Computed values

DFT-r2SCAN predicts that Cu_Zr in zircon (ZrSiO4) (remark: the spin is unsure; this charge state isn't settled) has a local magnetic moment on the Cu atom in charge state 0, within its PAW sphere of 0.98 μB.